Calculated properties

- K2AuAlI6 (P4/mmm, No. 123): WC D(E) averaged from about 0.2 eV below to about 0.2 eV above EF 0.087 states/eV per atom
- LaAgSb2 (P4/nmm, No. 129), -1.2% biaxial strain in the (100) plane: PBEsol (remark: doubtful) D(E) averaged from about 0.2 eV below to about 0.2 eV above EF 0.287 states/eV per atom
- InH2F (P4/mmm, No. 123), -1.5% uniaxial strain along [001]: LAK D(E) averaged from about 0.2 eV below to about 0.2 eV above EF 0.043 states/eV per atom
- BaIn2SnO6 (P4/mmm, No. 123): r2SCAN D(E) averaged from about 0.2 eV below to about 0.2 eV above EF 0.807 states/eV per atom